Simulation summary

Q: What does SevenNet-0 (machine-learned potential) give for orthorhombic K2TlCl3 (space group No. 71)?
A: The bulk modulus B is 16 GPa.

Q: What does HSEsol give for tetragonal FeP (space group No. 109) (remark: doubtful; without LO-TO splitting)?
A: The highest Γ-point phonon frequency is 414 cm-1.

Task: estimate the GGA-PBEsol result for In2Al3As3Bi2 (space group Imm2).
Answer: calculated electronic band gap 0.00 eV

Task: estimate the r²SCAN result for cubic TaVMoRu (space group No. 216).
Answer: unit-cell parameter a 6.214 angstrom, ρ 11.88 g cm⁻³ and avg. NN distance r_NN 2.691 angstrom

Q: What does HSE give for tetragonal LiScO2 (space group No. 122)?
A: The calculated E_g (direct) is 6.581 eV.

Task: estimate the r²SCAN+rVV10 result for monoclinic TiSeTe (space group No. 12).
Answer: lowest zone-center optical phonon frequency (negative if imaginary) 83.35 cm-1

Q: What does PET-OMat-S (machine-learned potential) give for ZnIn4As4S (space group R3m)?
A: The bulk modulus B is 49 GPa.

Task: estimate the optPBE-vdW result for rhombohedral MgLa2SnO6 (space group No. 148) (+0.8% uniaxial strain along [0001]).
Answer: E_strained − E_unstrained 0.442 meV per atom and longitudinal stress in uniaxial tension (+) or compression (−) 1.512 GPa